BaLaAlTe4 [P21/m]
functional: r²SCAN+rVV10
dE_g/dP: -118 meV/GPa
calculated derivative of the band gap with respect to ln V: 3.72 eV
calculated V(∂Eg^dir/∂V): 3.32 eV
bulk modulus B: 31.5 GPa